Computed values

crystal & space group & system & method & computed smallest direct gap [eV] \\
\hline
trigonal RaP$_2$O$_6$ & P$\bar{3}$1m & - & revPBE0 & 7.302 \\
tetragonal BeZnTe$_2$ & P$\bar{4}$m2 & +1.6% uniaxial strain along [110], other dimensions held & GLLB-SC & 2.945 \\
CsCaAs & P4/nmm & - & HSE06 hybrid DFT & 2.389 \\
rock-salt BaTe & Fm$\bar{3}$m & at 0.5 GPa & GW (G0W0@PBE) & 2.821 \\